{"compound": "amorphous Ga-Zn-O with Ga:Zn = 1:2", "system": "O atom (bonded to 3 Zn at 1.88 to 1.93 Å), no defects, quench #4", "method": "r²SCAN", "remark": "such values missed their lab check; a learned potential made the glass", "quadrupole coupling C_Q of ¹⁷O [MHz]": 5.09, "field-gradient asymmetry η": 0.73}
{"compound": "a-InGaZnO (In:Ga:Zn = 1:3:6)", "system": "O atom (bonded to 1 In, 1 Ga and 2 Zn at 1.85 to 2.32 Å), no defects, quench #7", "method": "HSE06 on r²SCAN geometries", "remark": "such values missed their lab check; a learned potential made the glass; the sign means little, as η is near 1", "quadrupole coupling C_Q of ¹⁷O [MHz]": 3.31}